Calculated properties

At the r²SCAN+D3(BJ) level, a neutral vacancy on the Se sublattice (site 6 of 6) in WMoSe3Te (space group P3m1) (36-atom supercell) shows a calculated largest spacing between adjacent energy levels near the Fermi level of 0.308 eV and a calculated gap between the highest occupied and lowest unoccupied levels of 0.308 eV.
At the PBE+D4 level, F at the O position in cuprite (Cu2O) (site fraction 1/8) shows a substitution energy of 1.41 eV.
According to DFT (LDA), 3C-SiC (space group F-43m) has a speed of sound (longitudinal, polycrystalline) of 12.13 km s⁻¹, a speed of sound (shear waves, polycrystal) of 7.621 km s⁻¹ and a θD from the mean sound velocity of 1151 K. As measured, it has a longitudinal speed of sound of 11.2 km/s (cubic) and a Debye temperature of 1200 K (3C, 300 K). As measured, SiC (phase not stated) has a transverse speed of sound of 7.22 km/s (ceramic, sintered, high density plate, ultrasound).
According to DFT-PBE, the (001) surface of Ru (space group Fm-3m) (21.0 Å film) has a mean nearest-neighbour distance of 2.643 Å, a distance between the top and bottom atomic planes of the slab of 18.87 Å and a shortest interatomic contact of 2.598 Å.
At the DFT-PBEsol level, a neutral vacancy on the P sublattice in wurtzite BP (space group P6_3mc) (48-atom supercell) shows a total spin magnetic moment of the cell of 0.999 μB and a highest spin moment of any atom of 0.249 μB.
At the DFT-PBE level, the (100) surface of LuZrAu4 (space group C2/m) (8.9 Å film) (remark: doubtful) shows a N(EF) of 0.810 states/eV per atom.
According to DFT-PBE, Sn at the In position in InVO4-III (doped with 25% tin) has a calculated largest spacing between adjacent energy levels near the Fermi level of 2.435 eV and a calculated gap between the highest occupied and lowest unoccupied levels of 0.000 eV.
According to DFT-PBE, a thin film exposing the (001) face of Pd (~14 Å thick) has a near-Fermi-level density of states (DOS, window half-width ≈ 0.2 eV) of 2.264 states/eV per atom.
According to MEAM (force field), a (111)-oriented Cu3Au-type PtNi3 surface (slab thickness = 8.3 Å) has an E_surf of 1.61 J m-2.
According to PET-MAD-S 1.6 (machine-learned potential), a (11-20)-oriented ordered Al0.5Ga0.5As surface (space group P3m1) (slab thickness = 4.0 Å) has an E_surf of 0.60 J m-2.
According to SCAN, a (110) slab of galena (PbS) (space group Fm-3m) (slab thickness = 10.6 Å) (remark: doubtful: it includes the strain energy of another functional's geometry) has an E_surf of 0.57 J m-2.
At the DFT-PBE level, the (001) surface of alpha-Bi2Pd (space group C2/m) (5.6 Å film) shows a near-Fermi-level density of states (DOS, window half-width ≈ 0.2 eV) of 0.555 states/eV per atom.
According to DFT-PBEsol, Ga4N3As (space group Cm) has an average distance between Ga and its 2 nearest neighbours of 1.997 Å.
At the DFT-PBEsol level, a (100)-oriented Ni2GaSb surface (space group Pmn2_1) (slab thickness = 7.3 Å) shows a work function of 4.59 eV.
According to EAM (force field), a (001)-oriented TiAl surface (space group C2/m) (slab thickness = 13.0 Å) has an E_surf of 1.19 J m-2.
At the PET-OMat-S (machine-learned potential) level, a (010)-oriented W3GeSi5 surface (space group Fmm2) (slab thickness = 6.8 Å) shows an E_surf of 2.11 J m-2.